bare Ir(111), C atom (bonded to 3 H and C; one of 4 alike) of intact adsorbed Si(OEt)4, coverage 0.98 per nm² / PBEsol ΔSCF on r2SCAN+rVV10 geometries (remark: not checked against measurements) / core-level C 1s binding-energy shift (relative to C bonded to 3 H and C in gaseous Si(OEt)4, after adding the adsorbate-free surface's work function) -0.35 eV
(101) face of alpha-cristobalite SiO2 carrying 4.9 hydroxyls per square nanometre as single silanols, C atom (in C6H20HfN3O3Zr; bonded to 3 H and N; one of 6 alike) of the adsorbed product of the step Hf-O-H* + Zr(NMe2)4 → Hf-O-Zr(NMe2)3* + HNMe2 (earlier: HfCl4 binds at O-H and loses Cl as HCl, then H2O replaces the grafted group's Cl with OH, releasing HCl (three times)), coverage 0.61 per nm² / PBEsol ΔSCF on r2SCAN+rVV10 geometries (remark: not checked against measurements; the product may have lower forms) / core-level C 1s binding-energy shift (relative to C bonded to 3 H and N in gaseous Zr(NMe2)4) -0.25 eV
hydroxylated α-Al2O3(0001) surface with 15.3 bridging OH groups per nm², C atom (in C2H6Al; bonded to 3 H and Al; one of 2 alike) of the adsorbed product of the step O-SiMe3* + AlMe3 → O-AlMe2* + SiMe4 (earlier: SiMe3(NMe2) binds at O-H and loses NMe2 as HNMe2), coverage 0.73 per nm² / r2SCAN ΔSCF on r2SCAN+rVV10 geometries (remark: not checked against measurements; the product may have lower forms) / core-level C 1s binding-energy shift (relative to C bonded to 3 H and Al in gaseous AlMe3) -1.84 eV / initial-state part of the C 1s shift (relative to C bonded to 3 H and Al in gaseous AlMe3) -0.96 eV / final-state (screening) part of the C 1s shift (relative to C bonded to 3 H and Al in gaseous AlMe3) -0.88 eV
hydroxylated m-HfO2(-111) slab with 2.3 singly coordinated and 2.3 bridge-bonded OH groups per nm² of surface, C atom (in C13H17Hf; bonded to 3 H and Hf) of the adsorbed product of the step O-H* + Hf(MeCp)2Me(OMe) → O-Hf(MeCp)2Me* + MeOH, coverage 0.76 per nm² / PBEsol ΔSCF on r2SCAN+rVV10 geometries (remark: not checked against measurements; the product may have lower forms) / core-level C 1s binding-energy shift (relative to C bonded to 3 H and Hf in gaseous Hf(MeCp)2Me(OMe)) -0.18 eV
4H-silicon carbide (P6_3mc, no. 186), H interstitial defect neighboring the Si vacancy, 4H polytype, charge -3, on the Si site with 4 C at 1.88 to 1.89 Å, atom: C with 3 Si at 1.77 to 1.78 Å, 2.1 Å from the defect / PBEsol ΔSCF on r2SCAN geometries (remark: such values missed their lab check) / core-level C 1s binding-energy shift (relative to the same site in the perfect crystal) -2.82 eV / core-level C 1s binding-energy shift (relative to the mean over C's sites in the perfect crystal) -2.84 eV
TiSi2(001) (Strukturbericht C54, clean surface), C atom (bonded to H and 2 C) of intact adsorbed pyrrole, coverage 0.64 per nm² / r2SCAN ΔSCF on r2SCAN+rVV10 geometries (remark: not checked against measurements; the thin slab distorts; the surface is metastable, as it has a lower form) / core-level C 1s binding-energy shift (relative to C bonded to H and 2 C in gaseous pyrrole, after adding the adsorbate-free surface's work function) -1.55 eV / initial-state part of the C 1s shift (relative to C bonded to H and 2 C in gaseous pyrrole, after adding the adsorbate-free surface's work function) 1.15 eV / final-state (screening) part of the C 1s shift (relative to C bonded to H and 2 C in gaseous pyrrole, after adding the adsorbate-free surface's work function) -2.70 eV
Ru(0001), with a full layer of H in fcc hollows, C atom (in CH4, which has no bond to the surface; bonded to 4 H) of reacted AlMe2(OiPr) (split into C4H10AlO (on Ru) and CH4 (with H from the slab, with no bond to the surface)), coverage 0.99 per nm² / PBEsol ΔSCF on r2SCAN+rVV10 geometries (remark: not checked against measurements; other products may be lower; the hole is probably overscreened in this small cell) / core-level C 1s binding-energy shift (relative to C bonded to 3 H and Al in gaseous AlMe2(OiPr), after adding the adsorbate-free surface's work function) -0.11 eV
pristine Mo(110), C atom (bonded to H and 2 O, and to Mo of the surface) of intact adsorbed HCOOH, coverage 0.89 per nm² / PBEsol ΔSCF on r2SCAN+rVV10 geometries (remark: not checked against measurements) / core-level C 1s binding-energy shift (relative to C bonded to H and 2 O in gaseous HCOOH, after adding the adsorbate-free surface's work function) -4.58 eV
chlorine-passivated Si(100)-2×1 surface with a single Cl on every dimer atom, C atom (in C2HF3O2; bonded to 3 F and C) of reacted CF3COOH (inserted into a surface Si-Si bond), coverage 0.85 per nm² / HSE06 ΔSCF on r2SCAN+rVV10 geometries (remark: not checked against measurements; other products may be lower; less sure, as electrons probably drifted into a level that the hole pulls down) / core-level C 1s binding-energy shift (relative to C bonded to 3 F and C in gaseous CF3COOH) -1.73 eV